First-principles data

Crystal & Space group & Functional & Energy of formation [eV per atom] \\
\hline
hexagonal S2SnZr & #194 & PBEsol & -1.16 \\